First-principles data

Q: What does optB88-vdW//rev-vdW-DF2 give for Ir(cyclo[CCHCHCHCH]) adsorbed on Al/Ir-terminated IrAl(110) (remark: the same calculation in rev-vdW-DF2 missed its lab check)?
A: The E$_f$ [reference phases: Ir(s), CH$_4$(g), H$_2$(g)] is 6.25 eV.

Q: What does DD-PBE0 on HSE06 geometries give for O on C's site next to a vacancy of C in 4H-SiC in P63mc (4H polytype, charge -1, spin 1/2, on the hexagonal site of C and the quasi-cubic site of C, about Cs symmetry, nucleus: Si with 2 C at 2.19 to 2.20 Å and 3 Si at 2.30 to 2.42 Å, with the most spin) (remark: the isotropic part lacks core polarization)?
A: The isotropic part of the ²⁹Si hyperfine tensor is -723 MHz and the axial component b of the ²⁹Si hyperfine tensor (A∥ = a + 2b) is -6.37 MHz.

Q: What does optB88-vdW//rev-vdW-DF2 give for an adlayer of ScCp on Al/Sc-terminated Al3Sc(111) (slab area 2.03 × 10⁻¹⁴ cm² per cell) (remark: not checked against measurements)?
A: The adlayer formation energy per adsorbate at 0.5/nm², with bulk Sc, gaseous CH$_4$ and gaseous H$_2$ as reference states is 3.51 eV, the adlayer formation energy per adsorbate at 1.0/nm², with bulk Sc, gaseous CH$_4$ and gaseous H$_2$ as reference states is 3.47 eV, the adlayer formation energy per adsorbate at 1.5/nm², with bulk Sc, gaseous CH$_4$ and gaseous H$_2$ as reference states is 3.47 eV, the adlayer formation energy per adsorbate at 2.0/nm², with bulk Sc, gaseous CH$_4$ and gaseous H$_2$ as reference states is 3.47 eV, the adlayer formation energy per adsorbate at 2.5/nm², with bulk Sc, gaseous CH$_4$ and gaseous H$_2$ as reference states is 3.47 eV and the adlayer formation energy per adsorbate at 3.0/nm², with bulk Sc, gaseous CH$_4$ and gaseous H$_2$ as reference states is 3.48 eV.

Q: What does TASK on r²SCAN geometries give for the intrinsic stacking fault (ISF) on (111) in cubic Ga1 P1 in F-43m (ε$_{zz}$ = +3% (z ∥ plane normal), enthalpy at the corresponding fixed σ$_{zz}$, repeat distance 45 Å) (remark: not checked against measurements)?
A: The calculated narrowing of the energy gap E$_g$ is 0.017 eV, the ΔE$_v$ relative to the perfect crystal is 0.016 eV and the conduction band offset relative to the perfect crystal (positive upward) is 0.000 eV.

Task: estimate the r²SCAN+rVV10 on rescaled rev-vdW-DF2 geometries result for inward diffusion of F at the Si-terminated CoSi2(111) surface (the most weakly bound atom of an adsorbed layer of 4.0 F atoms/nm² (2 per cell), with the others left on the surface, from its most stable site up to 2.58 Å deep to that 2.58 to 5.16 Å deep) (remark: not checked against measurements; the thin clean slab is slightly more stable with its upper planes slid; metastable, as a structure with a displaced host atom lies lower; a whole plane shifted sideways, so it may depend on the slab's size; a lower minimum on the outer side makes the barrier from there higher; the saddle leads to a state with a displaced host atom).
Answer: overall energy barrier without zero-point correction 0.67 eV

Q: What does PBEsol at r²SCAN's lattice give for aluminum incorporated on the hafnium sublattice next to hydrogen at an interstitial site in monoclinic Hf1 O4 Zr1 in Pc (C1-symmetric defect in the 0 charge state, polar orthorhombic host with alternating hafnium and zirconium (001) planes)?
A: The H–O bond length at the defect is 0.998 Å, the d(H···O) from the defect H to the closest acceptor it faces is 1.796 Å and the average Al–O bond length over 3 bonds to the defect Al is 1.921 Å.

Task: estimate the scalar-relativistic ωB97M-V result for an isolated pair of neutral P and Rh atoms (lowest electronic state found, relative to the separate atoms) (remark: not checked against measurements).
Answer: pair interaction energy at an interatomic distance of 1.8 Å -2.387 eV and pair interaction energy at an interatomic distance of 2 Å -2.923 eV

Task: estimate the RPBE ΔSCF on r²SCAN+rVV10 geometries result for a Cl atom (bonded to Si, and to Ru of the surface) of intact adsorbed SiCl4 on Ru(0001), with a quarter layer of O in hcp hollows (2×2) (coverage 0.99 per nm²) (remark: its lab check passed, but had no case like this; at best metastable, as a reacted form is lower).
Answer: E$_B$(Cl 2p3/2) (E$_F$ = 0, calibrated to one experimental line) 200.19 eV

Task: estimate the PBE0-D3(BJ)//ωB97X-D3(BJ) result for the gas-phase ion-pair formation e⁻ + Ni(MeCp)(allyl) → Ni(allyl)⁺ + MeCp⁻ + e⁻ (remark: not checked against measurements).
Answer: 0 K thermochemical threshold energy 8.90 eV

Q: What does r²SCAN with semicore states give for an In atom (bonded to 5 O at 2.10 to 2.29 Å) in amorphous In-Ga mixed oxide with a molar In-to-Ga ratio of 1:1 (quenched sample no. 3, free of defects) (remark: such values missed their lab check, which had only other elements; a learned potential made the glass)?
A: The ¹¹⁵In quadrupolar coupling constant C_Q is 442 MHz.

Task: estimate the transition-state theory on rev-vdW-DF2//r²SCAN+rVV10 result for the reaction [S]* + Mo(NMe2)4 → NMe2* + [S]Mo(NMe2)3* (Mo(NMe2)4 = tetrakis(dimethylamido)molybdenum) at a full inhibitor layer of butanethiol (bound by BuSH → C4H9* + S* + ½ H2; 2.7 per nm²) on clean W(110) surface (1.48 nm² periodic slab, gas held at 10 Pa) (remark: not checked against measurements; from a constrained structure, not a true saddle; the product can fall back, so it assumes a further step that takes 1 s; the top may be a constrained point on the way into the layer; with estimated vibrations).
Answer: log10 of the site-normalised net rate (s⁻¹) at 150 °C, parallel reactions not considered -11.3, log10 of the site-normalised net rate (s⁻¹) at 250 °C, parallel reactions not considered -12.6 and log10 of the site-normalised net rate (s⁻¹) at 350 °C, parallel reactions not considered -13.4

Task: estimate the DFT-HSE06 result for O-site vacancy in amorphous quaternary In–Ga–Zn–O, In:Ga:Zn = 5:1:6 (S4 (162-atom structural model)) (remark: a learned potential made the glass; not checked against measurements).
Answer: percolation threshold energy for long-range hopping above the most stable site, charge state +2 1.27 eV

Task: estimate the B2GP-PLYP-D3(BJ)//ωB97X-D3(BJ) result for the gas-phase dissociative electron attachment e⁻ + InMe(hfac) → InMe⁻ + hfac (hfac: hexafluoroacetylacetonato) (remark: not checked against measurements).
Answer: 0 K thermochemical threshold energy 2.77 eV

Q: What does scalar-relativistic MP2 give for a neutral Xe atom interacting with a neutral Re atom in vacuum (b = 0 trajectory on the lowest electronic state found, as a function of relative translational energy) (remark: not checked against measurements)?
A: The classical turning point at 300 eV is 1.023 Å, the classical turning point at 1000 eV is 0.761 Å and the classical turning point at 3000 eV is 0.560 Å.

Task: estimate the binary-encounter-Bethe (BEB) theory on Hartree-Fock orbitals with an ωB97M-V threshold result for gaseous LaH2(OH) (name: dihydrido(hydroxo)lanthanum) (remark: not checked against measurements; Hartree-Fock's electronic state may differ from DFT's).
Answer: electron-impact ionisation rate coefficient for Maxwellian electrons at kT = 2 eV 6.8e-16 m³/s, electron-impact ionisation rate coefficient for Maxwellian electrons at kT = 3 eV 4.1e-15 m³/s, electron-impact ionisation rate coefficient for Maxwellian electrons at kT = 5 eV 2e-14 m³/s and electron-impact ionisation rate coefficient for Maxwellian electrons at kT = 10 eV 7.9e-14 m³/s

Task: estimate the ωB97M-V//ωB97X-D3(BJ) result for the dissociation of AlF$_2$Br into AlFBr and F in the gas phase (remark: not checked against measurements).
Answer: bond dissociation energy at 0 K 6.59 eV

Q: What does rev-vdW-DF2//r²SCAN+rVV10 give for an inhibitor layer of p-toluidine (bound by toluidine + OH* → C7H8N* + H2O) on amorphous SiO$_2$ with 4.1 OH/nm² (1.45 nm² of surface per supercell) (remark: r2SCAN+rVV10 missed its lab check on layers' densities and losses; one patch of a glass that a learned potential made; the full layer is unfavourable at 200 °C and 100 Pa; the slab has a lower form; this layer may not form)?
A: The maximum coverage before sites run out or added molecules gain over 0.5 eV less than the first is 3.4 molecules per nm².

Q: What does HSE06 ΔSCF give for an O atom (bonded to 1 H at 0.97 Å, 1 Zn at 2.13 Å and 2 In at 2.25 to 2.29 Å; bonded to the added H; 2.4 Å into the amorphous InGaZnO4 from the interface) at a Ga vacancy with added H (charge 0; 2.8 Å into the amorphous InGaZnO4 from the interface) in a stack of SiO$_2$ on InGaZnO$_4$ (both amorphous) (remark: atoms' shifts narrowly missed their lab check; one small model of the interface; includes a wider rearrangement of the stack)?
A: The ΔE$_B$(O 1s) relative to the same atom in the defect-free system is 1.29 eV.

Q: What does r²SCAN+rVV10 give for the coincidence interface of Al3Sc(111) with Ti(0001) (1:4 interface supercell, azimuthal rotation 0°, misfit strain of -1.6% and -1.6% taken up by Ti) (remark: the same calculation in r2SCAN missed its lab check; an idealized interface)?
A: The interfacial adhesion energy is 3.77 J/m^2.

Task: estimate the ωB97M-V//ωB97X-D3(BJ) result for the gas-phase dissociation W(CO)5(NCMe)⁻ (in loosely held pieces) → W(CO)5⁻ + MeCN (NCMe: acetonitrile) (remark: not checked against measurements).
Answer: dissociation energy (T = 0 K) 0.35 eV

Q: What does rev-vdW-DF2//r²SCAN+rVV10 give for a neutral Sn atom on Si's site in Si(111) surface with H termination (slab model with a 1.15 nm² lateral cell) (remark: r2SCAN+rVV10 missed its lab check)?
A: The segregation energy from the eighth atomic layer to the top atomic layer (negative if favourable) is 0.09 eV, the segregation energy from the eighth atomic layer to the second atomic layer (negative if favourable) is -0.05 eV, the segregation energy from the eighth atomic layer to the third atomic layer (negative if favourable) is -0.09 eV and the segregation energy from the eighth atomic layer to the fourth atomic layer (negative if favourable) is -0.02 eV.

Task: estimate the DFT-PBEsol result for perovskite SrTiO3 with 1 La for Sr and 1 Al for Ti in 4 formula units (lowest arrangement found, (001) film at +2% biaxial strain, space group P1, pseudocubic axes a ≤ b) (remark: not checked against measurements; for one orientation of the dopants).
Answer: cell parameter a 3.937 Å, cell length b 3.937 Å, length of lattice vector c 3.810 Å, volume per formula unit 59.06 Å3, avg. ∠M–X–M (X = anion linking MX₆ octahedra) 168.1 ° and largest deviation of α, β or γ from 90° 0.1 °

Task: estimate the ωB97M-V/SMD//B3LYP-D4 with 12 explicit outer waters result for aqueous [Cu(S2O3)(H2O)3] (square pyramidal, doublet, ligand bound by 1 S and 1 sulfuryl O; ligand, in any protonation state: thiosulfate).
Answer: summed IAO partial charge of the outer waters 0.17 e

Q: What does ωB97M-V//ωB97X-D3(BJ) give for the reaction MoH$_2$F$_3$(g) + e⁻ → MoHF$_3$⁺(g) + H⁻(g) + e⁻ (remark: not checked against measurements)?
A: The 0 K thermochemical threshold energy is 10.52 eV.

Task: estimate the DFT-HSE06 result for ruthenium at an interstitial site in o-HfO$_2$ in Pca2$_1$ (remark: a lower state may be missing; a charge may not be stable; this method missed its lab check on levels).
Answer: zero-phonon line for hole capture in charge state +1 3.65 eV, reorganisation energy λ for hole capture by a centre of charge +1 1.84 eV, average phonon energy ⟨ħω⟩ for hole trapping at a defect of charge +1 49 meV, lower-bound Huang-Rhys factor for capture of a hole by the defect with charge +1 37.4, classical barrier ΔE$_b$ for non-radiative hole capture in the +1 charge state 0.44 eV and PL peak position for radiative hole capture by the +1 charge state 1.81 eV

Q: What does ωB97M-V/SMD//B3LYP-D4 with no outer waters give for aqueous [Ni(C3H3O4)(H2O)4]⁺ (octahedral, triplet, ligand bound by 2 carboxyl O, protonated at carboxyl O; ligand, in any protonation state: malonate)?
A: The lowest nickel–carboxyl oxygen Wiberg bond order is 0.16, the largest Wiberg bond index between Ni and a carboxyl O of the ligand is 0.21, the min. Ni–O(aqua) Wiberg bond order (WBO) is 0.15 and the largest Wiberg index between nickel and any aqua ligand is 0.16.

Task: estimate the PBEsol + Landauer transport result for B at the [1-10]-tilt Σ11 (113) symmetric grain boundary in fcc Rh (interstitially segregated, 1.19 solute atoms per square nanometre) (remark: the same calculation in r2SCAN missed its lab check on pure metals' clean boundaries; may not be converged).
Answer: solute-induced increase in specific grain boundary resistance 0.010 fΩ m², RA product 0.211 fΩ m², average probability of electron reflection 33.2 % and area-normalised Landauer conductance, G/A 1.570 ×10¹⁵ S/m²

Q: What does ωB97M-V//ωB97X-D3(BJ) give for gaseous CoI(CO)3 (name: tricarbonyliodocobalt) (remark: a ground state's spin is unsure; spin-contaminated)?
A: The I 5p AO contribution to the ionized MO (vertical ionization) is 86 %, the Co 3d AO contribution to the ionized MO (vertical ionization) is 10 % and the hole-orbital RMS radius (vertical ionisation) is 1.7 Å.

Task: estimate the ωB97M-V/SMD//B3LYP-D4 with 12 explicit outer waters plus a DLPNO-CCSD(T) correction found without them result for the aqueous equilibrium [Zn(H2O)6]²⁺ + C3H4N2 ⇌ [Zn(C3H4N2)(H2O)5]²⁺ + H2O (ligand, in any protonation state: pyrazole) (remark: the same calculation in ωB97M-V/SMD missed its lab check; the method's mean absolute error on like measurements is 2.3 log units).
Answer: log10 of the complex formation constant at 25 °C 3.7

Task: estimate the r²SCAN+rVV10 result for ZnMe2 adsorbed on amorphous InGaZnO4 with 6.9 OH per nm² (intact molecule, surface coverage 0.86 nm^-2) (remark: one small patch, and a learned potential made the glass; the surface is metastable, as it has a lower form).
Answer: adsorption-induced deformation energy of the surface 0.12 eV, E$_{def}$(adsorbate) 0.20 eV, adsorbate-surface interaction energy E$_{int}$ at the adsorbed geometry -1.34 eV and dispersion component of the adsorption energy from the nonlocal correlation functional -0.36 eV

Q: What does ωB97X-D3(BJ) give for the SiHCl$_3$ + SiH$_3$N(CH$_3$)$_2$ → SiHCl$_2$N(CH$_3$)$_2$ + SiH$_3$Cl TS (ligand exchange, gas phase) (via the spin-singlet route)?
A: The distance between the Si and Cl atoms of the bond being made is 2.33 Å and the Mayer bond index for the forming Si-Cl bond is 0.66.

Task: estimate the r²SCAN-D4//ωB97X-D3(BJ) result for the gas-phase dissociation AlH2(NMe3) → AlH(NMe3) + H (remark: not checked against measurements).
Answer: bond dissociation energy at 0 K 2.75 eV